Task: estimate the r2SCAN result for InTi3O (Pm-3m, No. 221).
Answer: lattice constant a 4.203 Å, density 6.139 g/cm³, mean distance to the nearest neighbour 2.275 Å and mean distance from Ti to its 2 nearest neighbours 2.101 Å

Task: estimate the r2SCAN result for Al3Cu2PdZrSc2 (Amm2, No. 38).
Answer: lattice constant a 3.852 Å, lattice constant b 11.75 Å, lattice constant c 6.753 Å, density 5.385 g/cm³ and mean distance to the nearest neighbour 2.641 Å

Q: What does r2SCAN give for Al2AsSb (Pmn21, No. 31) (at 1.5 GPa)?
A: The lattice constant a is 4.149 Å, the lattice constant b is 7.200 Å, the lattice constant c is 6.818 Å, the density is 4.087 g/cm³, the mean distance to the nearest neighbour is 2.497 Å and the shortest distance from Sb to its first shell of neighbours is 2.612 Å.

Q: What does r2SCAN give for SnBaN2 (P4/nmm, No. 129)?
A: The lattice constant a is 4.110 Å, the lattice constant c is 8.471 Å, the density is 6.594 g/cm³ and the mean distance to the nearest neighbour is 2.228 Å.